ThOSe (P4/nmm) by r²SCAN → lattice thermal conductivity along a at 300 K by the Boltzmann equation in r2SCAN 8.67 W/(m K), lattice thermal conductivity along b at 300 K by the Boltzmann equation in r2SCAN 8.67 W/(m K), lattice thermal conductivity along c at 300 K by the Boltzmann equation in r2SCAN 4.15 W/(m K), free path beyond which half of the heat is carried at 300 K by the Boltzmann equation in r2SCAN 19.0 nm, mean lattice thermal conductivity with one isotope of each element at 300 K by the Boltzmann equation in r2SCAN 7.35 W/(m K), share of the heat-carrying phonons' scattering that is by four-phonon collisions at 300 K by the Boltzmann equation in r2SCAN 5.2 %
orthorhombic Be1 Li2 O4 Si1 (C222_1) by r²SCAN → lattice thermal conductivity along a at 300 K by the Boltzmann equation in r2SCAN 13.12 W/(m K), lattice thermal conductivity along b at 300 K by the Boltzmann equation in r2SCAN 14.14 W/(m K), lattice thermal conductivity along c at 300 K by the Boltzmann equation in r2SCAN 19.15 W/(m K), free path beyond which half of the heat is carried at 300 K by the Boltzmann equation in r2SCAN 79.0 nm, mean lattice thermal conductivity with one isotope of each element at 300 K by the Boltzmann equation in r2SCAN 15.60 W/(m K), share of the heat-carrying phonons' scattering that is by four-phonon collisions at 300 K by the Boltzmann equation in r2SCAN 5.0 %
rhombohedral In1 Na1 S2 (R-3m) by r²SCAN → lattice thermal conductivity along a at 300 K by the Boltzmann equation in r2SCAN 3.37 W/(m K), lattice thermal conductivity along b at 300 K by the Boltzmann equation in r2SCAN 3.37 W/(m K), lattice thermal conductivity along c at 300 K by the Boltzmann equation in r2SCAN 1.90 W/(m K), free path beyond which half of the heat is carried at 300 K by the Boltzmann equation in r2SCAN 12.0 nm, mean lattice thermal conductivity with one isotope of each element at 300 K by the Boltzmann equation in r2SCAN 2.88 W/(m K), share of the heat-carrying phonons' scattering that is by four-phonon collisions at 300 K by the Boltzmann equation in r2SCAN 9.4 %
rhombohedral Al1 S1 Si1 (R-3m) by r²SCAN+D4 → lattice thermal conductivity along a at 300 K by the Boltzmann equation in r2SCAN 43.50 W/(m K), lattice thermal conductivity along b at 300 K by the Boltzmann equation in r2SCAN 43.50 W/(m K), lattice thermal conductivity along c at 300 K by the Boltzmann equation in r2SCAN 3.13 W/(m K), share of the heat-carrying phonons' scattering that is by four-phonon collisions at 300 K by the Boltzmann equation in r2SCAN 6.7 %, free path beyond which half of the heat is carried at 300 K by the Boltzmann equation in r2SCAN 83.1 nm, mean lattice thermal conductivity with one isotope of each element at 300 K by the Boltzmann equation in r2SCAN 30.65 W/(m K)
orthorhombic As3 La1 Zn3 (Pnma) by r²SCAN+rVV10 → lattice thermal conductivity along a at 300 K by the Boltzmann equation in r2SCAN 1.41 W/(m K), lattice thermal conductivity along b at 300 K by the Boltzmann equation in r2SCAN 3.17 W/(m K), lattice thermal conductivity along c at 300 K by the Boltzmann equation in r2SCAN 1.74 W/(m K), free path beyond which half of the heat is carried at 300 K by the Boltzmann equation in r2SCAN 35.2 nm, mean lattice thermal conductivity with one isotope of each element at 300 K by the Boltzmann equation in r2SCAN 2.12 W/(m K), share of the heat-carrying phonons' scattering that is by four-phonon collisions at 300 K by the Boltzmann equation in r2SCAN 7.3 %
TiSbO4 (P-1) by r²SCAN → lattice thermal conductivity along a at 300 K by the Boltzmann equation in r2SCAN 3.01 W/(m K), lattice thermal conductivity along b at 300 K by the Boltzmann equation in r2SCAN 2.12 W/(m K), lattice thermal conductivity along c at 300 K by the Boltzmann equation in r2SCAN 2.45 W/(m K), free path beyond which half of the heat is carried at 300 K by the Boltzmann equation in r2SCAN 14.3 nm, mean lattice thermal conductivity with one isotope of each element at 300 K by the Boltzmann equation in r2SCAN 2.54 W/(m K), share of the heat-carrying phonons' scattering that is by four-phonon collisions at 300 K by the Boltzmann equation in r2SCAN 14.8 %
Ca2SeBr2 (P-3m1) by r²SCAN+rVV10 → lattice thermal conductivity along a at 300 K by the Boltzmann equation in r2SCAN 5.35 W/(m K), lattice thermal conductivity along b at 300 K by the Boltzmann equation in r2SCAN 5.35 W/(m K), lattice thermal conductivity along c at 300 K by the Boltzmann equation in r2SCAN 1.00 W/(m K), free path beyond which half of the heat is carried at 300 K by the Boltzmann equation in r2SCAN 31.5 nm, mean lattice thermal conductivity with one isotope of each element at 300 K by the Boltzmann equation in r2SCAN 3.97 W/(m K), share of the heat-carrying phonons' scattering that is by four-phonon collisions at 300 K by the Boltzmann equation in r2SCAN 8.6 %
orthorhombic Al1 Cs1 F6 Mg1 (Imma) by r²SCAN+rVV10 → lattice thermal conductivity along a at 300 K by the Boltzmann equation in r2SCAN 3.08 W/(m K), lattice thermal conductivity along b at 300 K by the Boltzmann equation in r2SCAN 2.44 W/(m K), lattice thermal conductivity along c at 300 K by the Boltzmann equation in r2SCAN 2.07 W/(m K), free path beyond which half of the heat is carried at 300 K by the Boltzmann equation in r2SCAN 2.8 nm, mean lattice thermal conductivity with one isotope of each element at 300 K by the Boltzmann equation in r2SCAN 2.54 W/(m K), share of the heat-carrying phonons' scattering that is by four-phonon collisions at 300 K by the Boltzmann equation in r2SCAN 15.8 %